Calculated properties

Task: estimate the PBEsol ΔSCF on r2SCAN geometries result for a C–Zr defect pair (C_{O}–Zr_{Al}) in alpha-alumina in #167 (charge +1, atom: Zr with 5 O at 1.98 to 2.22 Å and 1 C at 2.16 Å, part of the defect) (remark: such values missed their lab check, which had only other elements).
Answer: ΔE_B(Zr 3d) relative to Zr_Al (q = +1) -1.09 eV

Q: What does PBEsol ΔSCF on r2SCAN geometries give for La on Zr's site next to Y on Hf's site in HfZrO4 in Pc (polar orthorhombic phase, Hf and Zr in alternate (001) planes, charge 0, atom: Zr with 8 O at 2.00 to 2.51 Å, 3.5 Å from the defect) (remark: such values missed their lab check, which had only other elements)?
A: The Zr 3d core-level binding energy shift from the defect-free crystal is 0.01 eV.

Task: estimate the r2SCAN ΔSCF on HSE06 geometries result for a Zr atom (bonded to 6 O at 1.92 to 2.25 Å; 2.2 Å from the defect's centre; 4.7 Å into the amorphous Hf0.5Zr0.5O2 from the other interface) at an O vacancy (charge +2; 5.6 Å into the amorphous Hf0.5Zr0.5O2 from the interface) in a stack of amorphous Hf0.5Zr0.5O2 on amorphous SiO2 (remark: atoms' shifts narrowly missed their lab check; one small model of the interface; includes a wider rearrangement of the stack).
Answer: ΔE_B(Zr 3d) referenced to the average line position inside the a-Hf0.5Zr0.5O2 layer without the defect 0.25 eV

Task: estimate the PBEsol ΔSCF on r2SCAN geometries result for a Zr atom (bonded to 8 O at 2.10 to 2.53 Å; bonded to the added O; 2.9 Å into the monoclinic ZrO2(010) from the electrode's outer plane) at interstitial O (2.5 Å into the monoclinic ZrO2(010) from the electrode's outer plane) in a stack of TiN(001)/m-ZrO2(010)/TiN(001) stack with 5.5 extra O atoms per nm² (remark: atoms' shifts narrowly missed their lab check; one small model of the interface; includes a wider rearrangement of the stack; atoms move off their sites; without the defect, a final state screened by an electron from the metal, up to 1 eV under the poorly screened one; a final state screened by an electron from the metal, up to 1 eV under the poorly screened one).
Answer: change in the same atom's Zr 3d binding energy on introducing the defect -0.05 eV, initial-state contribution to the Zr 3d core-level shift relative to the same atom without the defect -0.16 eV and final-state (screening) contribution to the Zr 3d binding energy shift relative to the same atom in the defect-free structure 0.11 eV

Task: estimate the r2SCAN ΔSCF on HSE06 geometries result for a Zr atom (bonded to 6 O at 2.00 to 2.64 Å and 1 Al at 2.89 Å; 1.8 Å from the defect's centre; 0.3 Å into the amorphous ZrO2 from the interface) at an O vacancy (charge 0; 0.5 Å into the amorphous Al2O3 from the interface) in a stack of amorphous ZrO2 on amorphous Al2O3 (remark: atoms' shifts narrowly missed their lab check; one small model of the interface).
Answer: ΔE_B(Zr 3d) referenced to the average line position inside the a-ZrO2 layer without the defect -0.38 eV

Task: estimate the PBEsol ΔSCF on r2SCAN geometries result for a Mg–Zr defect pair (Mg_{Sc}–Zr_{Sc}) in bixbyite scandium oxide (charge 0, on the Sc site with 6 O at 2.12 Å and the Sc site with 6 O at 2.08 to 2.16 Å, atom: Zr with 6 O at 2.05 to 2.15 Å, part of the defect) (remark: such values missed their lab check, which had only other elements).
Answer: ΔE_B(Zr 3d) relative to Zr_Sc (q = +1) -0.30 eV

Task: estimate the r2SCAN ΔSCF result for a La–vacancy defect pair (La_{Zr}–V_{O}) in m-zirconia (charge -1, on the O site with 3 Zr at 2.05 to 2.16 Å, atom: Zr with 6 O at 2.05 to 2.31 Å, 2.2 Å from the defect) (remark: such values missed their lab check, which had only other elements; less sure, as charge may have moved towards the hole).
Answer: Zr 3d core-level binding energy shift from the defect-free crystal -1.50 eV and final-state contribution to the Zr 3d core-level shift relative to the perfect crystal -0.64 eV

Task: estimate the LAK ΔSCF on r2SCAN geometries result for a Zr atom (bonded to 6 O at 2.04 to 2.25 Å; 3.4 Å from the defect's centre; 3.1 Å into the orthorhombic Hf0.5Zr0.5O2 from the electrode's outer plane that the polarization points towards) at C on O's site (in the electrode's outer plane that the polarization points towards) in a stack of metal–insulator–metal stack of o-Hf0.5Zr0.5O2 and two W(001) contacts, enriched in oxygen by 6.0 atoms per nm² (remark: atoms' shifts narrowly missed their lab check; one small model of the interface; the stack has a lower, rebuilt form; atoms move off their sites; without the defect, a final state screened by an electron from the metal, up to 1 eV under the poorly screened one; a final state screened by an electron from the metal, up to 1 eV under the poorly screened one).
Answer: change in the same atom's Zr 3d binding energy on introducing the defect 0.01 eV

Task: estimate the LAK ΔSCF on r2SCAN geometries result for a Zr atom (bonded to 8 O at 2.01 to 2.44 Å; bonded to the added O; 2.8 Å into the orthorhombic Hf0.5Zr0.5O2 from the electrode's outer plane that the polarization points away from) at interstitial O (1.5 Å into the orthorhombic Hf0.5Zr0.5O2 from the electrode's outer plane that the polarization points away from) in a stack of TiN(111)/orthorhombic Hf0.5Zr0.5O2/TiN(111) stack with 5.6 additional O atoms per nm² (remark: atoms' shifts narrowly missed their lab check; one small model of the interface; the oxide has a head-to-head domain wall; includes a wider rearrangement of the stack; atoms move off their sites; without the defect, a final state screened by an electron from the metal, up to 1 eV under the poorly screened one; a final state screened by an electron from the metal, up to 1 eV under the poorly screened one).
Answer: change in the same atom's Zr 3d binding energy on introducing the defect -0.27 eV

Task: estimate the HSE06 ΔSCF result for a Zr atom (bonded to 6 O at 2.01 to 2.15 Å; bonded to the added O; 3.7 Å into the amorphous ZrO2 from the SiO2/ZrO2 interface nearest the channel's lower face) at interstitial O (charge -2; 3.2 Å into the amorphous ZrO2 from the SiO2/ZrO2 interface nearest the channel's lower face) in a stack of ZrO2/SiO2 bilayer on (001) silicon (remark: atoms' shifts narrowly missed their lab check; one small model of the interface; includes a wider rearrangement of the stack; a final state kept from drawing electrons into an empty level).
Answer: ΔE_B(Zr 3d) referenced to the average line position inside the a-ZrO2 layer without the defect -0.43 eV